tantalum carbide (Fm-3m), vacancy-assisted Cu migration, substitutional on the Ta site, paired with V_Ta by RPBE on r2SCAN geometries (remark: not checked against measurements; activation energies built on it missed their lab check) => migration energy for three-dimensional diffusion 3.95 eV, energy of the highest solute–vacancy exchange transition state above the lowest-energy solute–vacancy pair 0.21 eV
Ru(0001) (clean surface), reaction Hf(NMe2)4 → C8H23HfN4* + H* (by C-H scission; Hf(NMe2)4 = tetrakis(dimethylamido)hafnium) at a full inhibitor layer of isopropanol (bound by iPrOH → C3H7O* + ½ H2; 3.8 per nm²), less one molecule per cell,, cell footprint 1.57 nm², gas pressure set to 10 Pa by transition-state theory on r2SCAN+rVV10 (remark: not checked against measurements; the inhibitors move aside, over an unknown barrier; with estimated vibrations) => Arrhenius activation energy of the surface reaction starting from the adsorbed state at 250 °C 0.71 eV, log10 of the attempt frequency for reaction from the adsorbed state in s⁻¹ at 250 °C 13.1, log10[k(250 °C)/s⁻¹] for the adsorbed precursor state reacting 6.3, log10 of the probability of reaction per gas-surface collision at 250 °C -5.1